{"compound": "SiOCH, modeled as methylated amorphous SiO2 with 2.8 Si-CH3 and 1.4 OH per nm²", "system": "reaction O-H* + Ru(PhEt)(Et-chd) → O-Ru(PhEt)(Et-chd·H)* (Ru(PhEt)(Et-chd) = (1-ethyl-1,4-cyclohexadiene)(ethylbenzene)ruthenium) at a full inhibitor layer of butylphosphonic acid (bound by BuPO3H2 + OH* → PC4H10O3* + H2O; 0.7 per nm²), cell footprint 1.45 nm², gas pressure set to 10 Pa", "method": "transition-state theory on rev-vdW-DF2//r²SCAN+rVV10", "remark": "not checked against measurements; one patch of a glass that a learned potential made; the slab may have a lower form; with estimated vibrations", "Arrhenius activation energy at 250 °C, relative to the adsorbed state [eV]": 1.84, "log10(k/s⁻¹) from the adsorbed state at 250 °C": -5.1, "log10(k_−1/s⁻¹) for the reverse step at 250 °C": 5.9, "log10(r_fwd / s⁻¹) per site at 250 °C, reverse reaction neglected": -13.0}